Computed values

DD-PBE0 on HSE06 geometries gives the (Be_Ga–In_Ga) defect complex in beta-gallium oxide [C2/m] (charge +1, spin 1, on the Ga site with 4 O at a mean 1.84 Å and the Ga site with 6 O at a mean 2.00 Å, about C1 symmetry, nucleus: Be with 4 O at 1.60 to 1.76 Å, part of the defect, 1.76 Å from the atom with the most spin) an A_iso(⁹Be) of 3.07 MHz, an axial hyperfine constant (A∥ − a_iso)/2 of the ⁹Be nucleus of 0.64 MHz, a CQ(⁹Be) of -0.93 MHz and a spin density integrated over the atom's Voronoi cell of -0.013 electrons. DFT-HSE06 gives the (Be_B–C_N) defect complex in h-boron nitride [P6_3/mmc] (at the measured lattice, charge +1, spin 1/2, about Cs symmetry, nucleus: Be with 3 N at 1.67 to 1.88 Å and 1 C at 1.75 Å, part of the defect, 1.67 Å from the atom with the most spin) an A_iso(⁹Be) of 4.04 MHz, an axial hyperfine constant (A∥ − a_iso)/2 of the ⁹Be nucleus of 0.46 MHz, a CQ(⁹Be) of 0.38 MHz, an asymmetry parameter η of 0.06, a spin density integrated over the atom's Voronoi cell of 0.017 electrons and a net s-electron spin within the atom's projector augmented-wave sphere of -0.003 electrons. DFT-HSE06 predicts that the (Be_Al–H_i) defect complex in wurtzite aluminum nitride (charge -1, spin 1/2, about Cs symmetry, nucleus: Be with 4 N at 1.81 to 1.86 Å, part of the defect, 2.37 Å from the atom with the most spin) (remark: this charge is never the stable one) has an A_iso(⁹Be) of -1.02 MHz, an axial hyperfine constant (A∥ − a_iso)/2 of the ⁹Be nucleus of -0.46 MHz, a CQ(⁹Be) of -0.12 MHz, a spin density integrated over the atom's Voronoi cell of 0.001 electrons, a net s-electron spin within the atom's projector augmented-wave sphere of 0.001 electrons and a l = 1 component of the spin population in the atom's PAW sphere of 0.001 electrons.